| compound | system | functional | remark | result |
|---|---|---|---|---|
| F₂ adsorbed on bare rutile-phase TiO₂(110) | non-dissociative adsorption, θ = 0.87 nm⁻² | r2SCAN+rVV10 | at best metastable, as a reacted form is lower in r2SCAN+rVV10 | net QTAIM charge of the adsorbate -0.10 e; vacuum level shift upon adsorption -0.02 eV |
| β-Ga₂O₃ | hydrogen interstitial neighboring a vacant gallium site (Hᵢ–Va_Ga), gallium site having 4 oxygen neighbours, mean distance 1.84 Å, excess of spin-up over spin-down worth 1 μB at charge -1 and 0 μB at charge -2, charge -2 relaxed to a metastable form | DD-r2SCAN | such values missed their lab check | emission linewidth at 0 K for electron capture by the -1 charge state 0.59 eV |
| single indium adatom at the B-type step edge, with its triangular microfacet, on aluminum (111) | - | transition-state theory on PBEsol with r2SCAN+rVV10's prefactor | the same calculation in r2SCAN+rVV10 missed its lab check on barriers; the prefactor is assumed, and may be tenfold off; only a scale, as the barrier is under 3 kT | kex,down per path (T = 400 °C) 1e+11 s⁻¹ |
| gaseous MoOCl(OH) | name: chloro(hydroxo)oxomolybdenum | G0W0@ωB97X-D3(BJ)//ωB97X-D3(BJ) | not checked against measurements | binding energy of occupied level 7 counted down from the HOMO, degenerate levels counted once 12.4 eV; binding energy of occupied level 8 counted down from the HOMO, degenerate levels counted once 12.7 eV; binding energy of occupied level 9 counted down from the HOMO, degenerate levels counted once 13.2 eV; binding energy of occupied level 10 counted down from the HOMO, degenerate levels counted once 13.3 eV; binding energy of occupied level 11 counted down from the HOMO, degenerate levels counted once 13.9 eV; binding energy of occupied level 12 counted down from the HOMO, degenerate levels counted once 14.1 eV |
| the aqueous cleavage of the Si-H bond of Si(SiH3)3-H (a cluster model of silicon) by F⁻ | 4 further explicit waters, etchant at 1 mol/L, associative path | DLPNO-CCSD(T)/CBS//B3LYP-D4 plus ωB97M-V/SMD solvation | this method missed its lab check; the change with temperature is unreliable | log10 of the pseudo-first-order Eyring rate constant per bond in s⁻¹ at 80 °C and 1 mol/L etchant -7.8 |
| H diffusion along the Σ3 (112)[1-10] symmetric tilt grain boundary in bcc Nb | - | DFT-r2SCAN | this method missed its lab check | Arrhenius activation energy for diffusion along [1-10], including any point-defect formation term 0.16 eV; Arrhenius activation energy for diffusion along [11-1], including any point-defect formation term 0.18 eV; activation energy difference relative to bulk diffusion, along the easiest direction 0.01 eV; Qgb − Qv + E_seg (minimum over directions, E_seg < 0 for segregation) 0.04 eV |
| orthorhombic (Pca2_1) Hf₀.₅Zr₀.₅O₂(001) ferroelectric capacitor with Zr(0001) electrodes at zero bias | 8 cation planes thick, ordered alloy, hcp Zr strained to fit the film, abrupt single-domain model, polarization counted from cubic fluorite, polarized from bottom to top, with one O moved from the film's outermost layer into the electrode at the top interface, one per 79 Å², neutral cell | r2SCAN+rVV10 | not checked against measurements; the electrode is strained by up to 6.6%; an electrode reconstructed | relaxed d_min(vac–Zr) 2.08 Å; relaxed d_min(vac–O) 2.19 Å; relaxed d_min(vac–Hf) 1.96 Å; distance from the moved O to the nearest Zr after relaxation 2.19 Å |
| initially bare α-Al2O3(1-102), after replacing 1.6 O per nm² by S | 1.22 nm² slab cell | r2SCAN+rVV10 | - | highest occupied state of the slab's upper half relative to the vacuum level -6.18 eV; LUMO energy of the top half of the slab with respect to the vacuum level -2.19 eV |